First-principles data

formula  symmetry  case  method  remark  surface formation energy [J m-2]
KTcO₄  Pbcn  (001) facet  r2SCAN+rVV10  -  0.25
Zn3SbTe2  Cmc21  (001) surface  r²SCAN  -  0.29
Tl3ScIn2Se6  C2/m  (001) surface  r2SCAN+rVV10  may be polar  0.66
YZr₁₁N₁₆  Pm  (302) facet  r²SCAN  -  1.70
Cu2Ti5O12  P-1  (100) surface  r2SCAN+U+rVV10  -  0.74
Hf₇AsO₁₆  P1  (010) facet  r²SCAN  may be polar  1.44
cubic Cs₂AgBiCl₆  -  (331) facet  r²SCAN  perhaps lowered by a distortion  0.22
Sc2ON  I41/amd  (100) surface  PBEsol  -  1.36